{"formula": "β-Si3N4", "sg": "#176", "case": "vacancy on the nitrogen sublattice, charge 0, spin 1/2, on the N site with 3 Si at a mean 1.73 Å, about Cs symmetry, nucleus: N with 3 Si at 1.73 to 1.76 Å, 4.25 Å from the atom with the most spin, mean of 2 alike", "xc": "r2SCAN on HSE06 geometries", "remark": "in a test radical the isotropic part was over 25% off the all-electron value", "¹⁴N Fermi contact hyperfine constant [MHz]": 7.98, "b(¹⁴N) in A∥ = a + 2b [MHz]": 1.04}